First-principles data

With PBE, we obtain for MgIrAs2 [R3m] (on the lattice of MgIrP2) a N(E) within ~0.2 eV of EF of 0.486 states/eV per atom and a ⟨vF⟩ of 5.681 10⁵ m/s.
Calculations on PbLi6Sc [R-3m] (using the NaLi6Sc cell parameters) with PBEsol yield a N(E) within ~0.2 eV of EF of 0.876 states/eV per atom.
Calculations on InGaNSb [Pmc21] (-2% uniaxial strain along [001]) with PBEsol yield a N(E) within ~0.2 eV of EF of 0.125 states/eV per atom, an E_strain of 2.984 meV atom⁻¹ and a uniaxial stress (+ tensile, − compressive) of -2.243 GPa.
Calculations on La2Au4GaSb [R-3m] (biaxially strained by +2.4% in the (10-10) plane, cell otherwise fixed) with PBEsol (remark: doubtful) yield a N(E) within ~0.2 eV of EF of 0.426 states/eV per atom.
With PBE, we obtain for rock-salt LaSb [Fm-3m] (at 2 GPa) a N(E) within ~0.2 eV of EF of 0.146 states/eV per atom, an orientationally averaged unscreened plasma frequency of 1.619 eV and a direction-averaged resistivity scaling figure of merit (ρ0λ) of 98.40 10⁻¹⁶ Ω m².
With RPBE, we obtain for AgCuIn [P3m1] a N(E) within ~0.2 eV of EF of 0.281 states/eV per atom.
Calculations on RuCoPtSi6 [Imm2] (biaxially strained by +1.5% in the (100) plane) with LDA yield a N(E) within ~0.2 eV of EF of 0.264 states/eV per atom.
With PBE, we obtain for ZrMoN2 [P-3m1] (-2% uniaxial strain parallel to [0001]) a N(E) within ~0.2 eV of EF of 0.355 states/eV per atom.
With optB88-vdW, we obtain for WReS3Se [P3m1] a N(E) within ~0.2 eV of EF of 0.481 states/eV per atom.
Calculations on Ba2BiNbO6 [P4/mmm] with PBEsol yield a N(E) within ~0.2 eV of EF of 0.131 states/eV per atom.
Calculations on Co2AgAl [P-6m2] with optB88-vdW yield a N(E) within ~0.2 eV of EF of 1.238 states/eV per atom, a ⟨vF⟩ of 2.163 10⁵ m/s, an electron spin polarization in an energy window around EF of -49.53 % and a largest single-site spin moment (m_max) of 0.882 μB.
With PBEsol, we obtain for Cd3Cu5 [Pmm2] (on the lattice of Cd3Zn5) a N(E) within ~0.2 eV of EF of 0.345 states/eV per atom.
With PBEsol, we obtain for NbOsO4 [Cmmm] (uniaxial strain ∥ [100]: +2%, transverse dimensions constant) a N(E) within ~0.2 eV of EF of 0.552 states/eV per atom.
With LDA, we obtain for HfNbCN [P4/mmm] a N(E) within ~0.2 eV of EF of 0.343 states/eV per atom and a ⟨vF⟩ of 8.126 10⁵ m/s.
Calculations on Ti4NbN5 [C2/m] (biaxially strained by +1.5% in the (100) plane) with optB88-vdW yield a N(E) within ~0.2 eV of EF of 0.453 states/eV per atom.
Calculations on NbV3Si3Ge [Pm] (using the NbTi3Si3Ge cell parameters) with PBE yield a N(E) within ~0.2 eV of EF of 0.782 states/eV per atom.